Simulation summary

Formula & Theory & Dopant-induced volume change [Å³] & Residual energy after dopant removal [eV] & abs(ΔV) remaining after removal of the dopant [Å³] \\
\hline
Sb_Si in the film at the a-Ti0.50(Si,Ge)0.50/Si0.5Ge0.5 interface (sample 12, site 6, neighbors: 4 Ti, 1 Ge, 1 Si) & r²SCAN & 10.5 & 0.00076 & 0.055 \\
S in a void of the film (site 3, with 3 Ti, 1 Ge and 3 Si as neighbours) at a contact of amorphous Ti0.50(Si,Ge)0.50 on Si0.5Ge0.5, sample 10 & r²SCAN & 6.19 & -0.0020 & 0.32 \\
substitutional Sb on Si site 2 of plane 3, with 4 Si nearest neighbors, in sample 2 of an amorphous Ti0.62Si0.38 contact to Si & r²SCAN & 3.10 & 0.00086 & 0.27 \\
sample 13 of silicon contacted by amorphous Ti0.50Si0.50 with the Si atom at site 2 of plane 1 (adjacent to 2 Ti and 3 Si) replaced by S & r²SCAN & 6.33 & 0.00015 & 0.41 \\